DFT results

| Crystal | Case | Theory | Harmonic wavenumber [cm-1] | Harmonic wavenumber (64-site cell, one k-point) [cm-1] | Harmonic wavenumber (¹⁵N in place of ¹⁴N at the defect's N) [cm-1] |
|---|---|---|---|---|---|
| Si | complex of In at a substitutional site and N at a substitutional site, charge 0, C3v symmetry, local vibrational mode: the only one, 2-fold degenerate | DFT-r2SCAN | 562 | 552 | 548 |